DFT results

O vacancy in the vicinity of the a-InGaZnO4/a-Al2O3 interface, 1.5 Å into the amorphous InGaZnO4 from interface 1
functional: HISS
remark: one site in one model; a metastable level in HSE06; the glass itself may hold the carrier; the carrier is trapped on other atoms nearby; the same calculation in HSE06 missed its lab check
(+1/0) charge transition level above the VBM of amorphous InGaZnO4: 3.18 eV

O vacancy in the vicinity of the a-InGaZnO4/a-SiO2 interface, 0.1 Å into the amorphous SiO2 from interface 2, at a site bonded to 2 In + 1 Si
functional: r2SCAN
remark: one site in one model; one charge is only metastable; a nearby site is lower; a lower state of another sort isn't counted; the same calculation in HSE06 missed its lab check
(+2/+1) charge transition level above the VBM of amorphous InGaZnO4: 1.54 eV

O vacancy with Mg in place of Hf beside it near the interface of amorphous HfO2 on amorphous InGaZnO4, 0.0 Å into the amorphous HfO2 from interface 1
functional: HSE06
remark: one site in one model; one charge is only metastable; includes a wider rearrangement of the stack; this method missed its lab check
(0/-1) charge transition level above the VBM of amorphous InGaZnO4: 5.08 eV
(0/-2) charge transition level above the VBM of amorphous InGaZnO4: 4.08 eV
(-1/-2) charge transition level above the VBM of amorphous InGaZnO4: 3.08 eV